## VRuCo₂ (space group P4/mmm)
PET-OMat-S (machine-learned potential) results
second-order elastic constant C44: 184.6 GPa
Hill-averaged Poisson ratio: 0.257
longitudinal sound velocity vl (polycrystalline): 6.636 km s⁻¹
polycrystalline shear wave velocity: 3.796 km s⁻¹
ΘD (elastic): 551.4 K

## Sc₄InGaC₂ (space group R3̄m)
PET-MAD-S 1.6 (machine-learned potential) results
second-order elastic constant C44: 31.79 GPa
Hill-averaged Poisson ratio: 0.283
longitudinal sound velocity vl (polycrystalline): 5.338 km s⁻¹
polycrystalline shear wave velocity: 2.936 km s⁻¹
ΘD (elastic): 373.4 K

## BeAg₂SiTe₄ (space group I4̄2m)
MACE-MPA-0 (machine-learned potential) results
second-order elastic constant C44: 17.05 GPa
Hill-averaged Poisson ratio: 0.351
longitudinal sound velocity vl (polycrystalline): 3.340 km s⁻¹
polycrystalline shear wave velocity: 1.601 km s⁻¹
ΘD (elastic): 174.7 K

## Nb₂Ga (space group I4/mmm), lattice fixed to that of Nb₂Sn
PET-MAD-S 1.6 (machine-learned potential) results
second-order elastic constant C44: 36.53 GPa
Hill-averaged Poisson ratio: 0.315
longitudinal sound velocity vl (polycrystalline): 4.530 km s⁻¹
polycrystalline shear wave velocity: 2.355 km s⁻¹
ΘD (elastic): 292.2 K

## Ge2Si7C (space group R3m)
PET-OMat-S (machine-learned potential) results
second-order elastic constant C44: 54.74 GPa
Hill-averaged Poisson ratio: 0.225
HV (empirical estimate): 8.718 GPa
longitudinal sound velocity vl (polycrystalline): 7.264 km s⁻¹
polycrystalline shear wave velocity: 4.329 km s⁻¹
ΘD (elastic): 534.0 K

## Ni9GeSb2 (space group P4/mmm)
PET-OMat-S (machine-learned potential) results
second-order elastic constant C44: 82.96 GPa
Hill-averaged Poisson ratio: 0.320
longitudinal sound velocity vl (polycrystalline): 5.349 km s⁻¹
polycrystalline shear wave velocity: 2.753 km s⁻¹
ΘD (elastic): 396.7 K

## silver cyanide (AgCN) (space group R3m)
r2SCAN+D3(BJ) results
second-order elastic constant C44: -0.65 GPa

## HfAgZn2 (space group Fm-3m)
DFT (PBEsol) results
second-order elastic constant C44: 64.04 GPa
Hill-averaged Poisson ratio: 0.349
longitudinal sound velocity vl (polycrystalline): 4.053 km s⁻¹
polycrystalline shear wave velocity: 1.952 km s⁻¹
ΘD (elastic): 259.3 K

## Nb₄Cu₃ (space group P6/mmm)
PET-MAD-S 1.6 (machine-learned potential) results
second-order elastic constant C44: 56.34 GPa
Hill-averaged Poisson ratio: 0.326
longitudinal sound velocity vl (polycrystalline): 5.454 km s⁻¹
polycrystalline shear wave velocity: 2.772 km s⁻¹
ΘD (elastic): 372.5 K

## Mg₂Co₂Si (space group P4/mbm)
SevenNet-l3i5 (machine-learned potential) results
second-order elastic constant C44: 41.40 GPa
Hill-averaged Poisson ratio: 0.355
longitudinal sound velocity vl (polycrystalline): 5.736 km s⁻¹
polycrystalline shear wave velocity: 2.716 km s⁻¹
ΘD (elastic): 374.4 K

## ZrCdAl₂ (space group P4/mmm)
MACE-MPA-0 (machine-learned potential) results
second-order elastic constant C44: 70.36 GPa
Hill-averaged Poisson ratio: 0.242
longitudinal sound velocity vl (polycrystalline): 5.530 km s⁻¹
polycrystalline shear wave velocity: 3.227 km s⁻¹
ΘD (elastic): 402.9 K

## Cr4GeC2As (space group P-6m2)
MACE-MPA-0 (machine-learned potential) results
second-order elastic constant C44: 34.71 GPa
Hill-averaged Poisson ratio: 0.347
longitudinal sound velocity vl (polycrystalline): 5.631 km s⁻¹
polycrystalline shear wave velocity: 2.723 km s⁻¹
ΘD (elastic): 408.0 K

## ZrScTi₂V₂Ru₂ (space group P4̄m2)
PET-OMat-S (machine-learned potential) results
second-order elastic constant C44: 47.59 GPa
ω_max(Γ) of the simulation cell: 277.7 cm-1
Hill-averaged Poisson ratio: 0.310
longitudinal sound velocity vl (polycrystalline): 5.553 km s⁻¹
polycrystalline shear wave velocity: 2.912 km s⁻¹
ΘD (elastic): 380.3 K

## Ni3CuAl6 (space group P3m1)
EAM (force field) results
second-order elastic constant C44: 18.83 GPa
Hill-averaged Poisson ratio: 0.432
longitudinal sound velocity vl (polycrystalline): 4.929 km s⁻¹
polycrystalline shear wave velocity: 1.702 km s⁻¹
ΘD (elastic): 229.6 K

## Pd3Si (space group Pm-3m), on the lattice of Ni3Si
hybrid DFT (HSE06) results
second-order elastic constant C44: 319.8 GPa
Hill-averaged Poisson ratio: 0.366
longitudinal sound velocity vl (polycrystalline): 8.770 km s⁻¹
polycrystalline shear wave velocity: 4.031 km s⁻¹
ΘD (elastic): 620.1 K

## AgIn₃Sb₂Se₂ (space group P4̄m2)
MACE-MPA-0 (machine-learned potential) results
second-order elastic constant C44: 19.42 GPa
Hill-averaged Poisson ratio: 0.348
longitudinal sound velocity vl (polycrystalline): 3.292 km s⁻¹
polycrystalline shear wave velocity: 1.590 km s⁻¹
ΘD (elastic): 166.5 K

## CdHg3S4 (space group R3m)
PET-MAD-S 1.6+D3(BJ) (machine-learned potential) results
second-order elastic constant C44: 9.10 GPa
Hill-averaged Poisson ratio: 0.411
longitudinal sound velocity vl (polycrystalline): 3.258 km s⁻¹
polycrystalline shear wave velocity: 1.264 km s⁻¹
ΘD (elastic): 144.9 K

## Sc5PSe4 (space group I4/m)
SevenNet-l3i5 (machine-learned potential) results
second-order elastic constant C44: 29.02 GPa
Hill-averaged Poisson ratio: 0.311
longitudinal sound velocity vl (polycrystalline): 5.505 km s⁻¹
polycrystalline shear wave velocity: 2.882 km s⁻¹
ΘD (elastic): 352.5 K

## CaCoNiGe₂ (space group P4₂/mmc)
MACE-MPA-0 (machine-learned potential) results
second-order elastic constant C44: 48.22 GPa
Hill-averaged Poisson ratio: 0.290
longitudinal sound velocity vl (polycrystalline): 4.960 km s⁻¹
polycrystalline shear wave velocity: 2.697 km s⁻¹
ΘD (elastic): 351.8 K

## Li₂BrI (space group P4/mmm)
PET-OMat-S (machine-learned potential) results
second-order elastic constant C44: 16.21 GPa
Hill-averaged Poisson ratio: 0.232
longitudinal sound velocity vl (polycrystalline): 3.254 km s⁻¹
polycrystalline shear wave velocity: 1.921 km s⁻¹
ΘD (elastic): 218.9 K

## MnPtFe₆ (space group P6̄m2)
MACE-MPA-0 (machine-learned potential) results
second-order elastic constant C44: 35.41 GPa
Hill-averaged Poisson ratio: 0.322
longitudinal sound velocity vl (polycrystalline): 4.245 km s⁻¹
polycrystalline shear wave velocity: 2.174 km s⁻¹
ΘD (elastic): 314.3 K

## Ga5AlN3As3 (space group P3m1)
SevenNet-0 (machine-learned potential) results
second-order elastic constant C44: 24.13 GPa
Hill-averaged Poisson ratio: 0.358
HV (empirical estimate): 2.715 GPa
longitudinal sound velocity vl (polycrystalline): 4.001 km s⁻¹
polycrystalline shear wave velocity: 1.881 km s⁻¹
ΘD (elastic): 242.8 K

## Sc₂CuGa₃ (space group P3m1)
PET-OMAD-S (machine-learned potential) results
second-order elastic constant C44: 71.50 GPa
Hill-averaged Poisson ratio: 0.212
longitudinal sound velocity vl (polycrystalline): 5.355 km s⁻¹
polycrystalline shear wave velocity: 3.236 km s⁻¹
ΘD (elastic): 416.4 K

## Mg2Sn4CN (space group P-3m1)
PET-OMAD-S (machine-learned potential) results
second-order elastic constant C44: 17.05 GPa
Hill-averaged Poisson ratio: 0.303
longitudinal sound velocity vl (polycrystalline): 3.795 km s⁻¹
polycrystalline shear wave velocity: 2.019 km s⁻¹
ΘD (elastic): 251.1 K